Computed values

Calculations on the gas-phase dissociative ionization e⁻ + Mo(OMe)4 → Mo(OMe)3⁺ + OCH3 + 2 e⁻ with ωB97M-V//ωB97X-D3(BJ) (remark: not checked against measurements; a ground state's spin is unsure) yield a thermodynamic energy threshold E_thr at 0 K of 9.56 eV.
Calculations on the loss of Cl⁻ from CoCl2 on gas-phase electron attachment to leave neutral CoCl with B2GP-PLYP-D3(BJ)//ωB97X-D3(BJ) (remark: not checked against measurements; spin-contaminated; an electronic state is unsure) yield a thermodynamic energy threshold E_thr at 0 K of 1.09 eV.
Calculations on dissociative electron attachment to gas-phase C2H3Cl yielding C2H3⁻ + Cl (parent molecule: chloroethylene) with CCSD(T)//ωB97X-D3(BJ) (remark: not checked against measurements) yield a thermodynamic energy threshold E_thr at 0 K of 3.32 eV.
Calculations on dissociative electron attachment to gas-phase GeHFCl2 yielding GeHCl2⁻ + F with ωB97M-V//ωB97X-D3(BJ) (remark: not checked against measurements) yield a thermodynamic energy threshold E_thr at 0 K of 2.20 eV.
Calculations on the gas-phase dissociative electron attachment e⁻ + GaMe2(NH2) → GaMe(NH2)⁻ + CH3 with PBE0-D3(BJ)//ωB97X-D3(BJ) (remark: not checked against measurements) yield a thermodynamic energy threshold E_thr at 0 K of 2.11 eV.
Calculations on the gas-phase dissociative electron attachment e⁻ + SiMe3(OEt) → SiMe2(OEt) + CH3⁻ with ωB97M-V//ωB97X-D3(BJ) (remark: not checked against measurements) yield a thermodynamic energy threshold E_thr at 0 K of 4.01 eV.
Calculations on the gas-phase dissociative electron attachment e⁻ + Si3Cl8 → Si(SiCl3)Cl2 + SiCl3⁻ (parent molecule: octachlorotrisilane) with PBE0-D3(BJ)//ωB97X-D3(BJ) (remark: not checked against measurements) yield a thermodynamic energy threshold E_thr at 0 K of 0.31 eV.
With PBE0-D3(BJ)//ωB97X-D3(BJ), we obtain for the reaction (SiH3)2O(g) + e⁻ → SiH2(OSiH3)⁺(g) + H(g) + 2e⁻ (remark: not checked against measurements) a thermodynamic energy threshold E_thr at 0 K of 10.91 eV.
With PBE0-D3(BJ)//ωB97X-D3(BJ), we obtain for the gas-phase dissociative electron attachment e⁻ + Si(allyl)(OMe)3 → Si(allyl)(OMe)2 + OCH3⁻ (remark: not checked against measurements) a thermodynamic energy threshold E_thr at 0 K of 3.32 eV.
Calculations on the gas-phase ion-pair formation e⁻ + n-C3F7 → C2F5⁺ + CF2⁻ + e⁻ (parent molecule: heptafluoropropyl radical) with B2GP-PLYP-D3(BJ)//ωB97X-D3(BJ) (remark: not checked against measurements) yield a thermodynamic energy threshold E_thr at 0 K of 11.34 eV.
Calculations on the gas-phase dissociative electron attachment e⁻ + SnMe(NH2)2 → SnMe(NH2) + NH2⁻ with B2GP-PLYP-D3(BJ)//ωB97X-D3(BJ) (remark: not checked against measurements) yield a thermodynamic energy threshold E_thr at 0 K of 0.90 eV.
Calculations on the gas-phase dissociative electron attachment e⁻ + W(CO)(NO) → W(CO) + NO⁻ with ωB97M-V//ωB97X-D3(BJ) (remark: not checked against measurements; unsure, as CCSD(T) disagrees; a ground state's spin is unsure) yield a thermodynamic energy threshold E_thr at 0 K of 3.03 eV.
With ωB97M-V//ωB97X-D3(BJ), we obtain for the gas-phase dissociative electron attachment e⁻ + cyclohexene → C6H9 (SMILES [CH]1C=CCCC1) + H⁻ (remark: not checked against measurements) a thermodynamic energy threshold E_thr at 0 K of 2.77 eV.
With PBE0-D3(BJ)//ωB97X-D3(BJ), we obtain for the loss of O⁻ from OsO2F on gas-phase electron attachment to leave neutral OsOF (remark: not checked against measurements) a thermodynamic energy threshold E_thr at 0 K of 4.69 eV.
Calculations on the gas-phase dissociative ionization e⁻ + HfCl3(NH2) → HfCl3 + NH2⁺ + 2 e⁻ with CCSD(T)//ωB97X-D3(BJ) (remark: not checked against measurements) yield a thermodynamic energy threshold E_thr at 0 K of 15.75 eV.
Calculations on the gas-phase dissociative electron attachment e⁻ + TiMe4 → TiMe3 + CH3⁻ with PBE0-D3(BJ)//ωB97X-D3(BJ) (remark: not checked against measurements) yield a thermodynamic energy threshold E_thr at 0 K of 2.68 eV.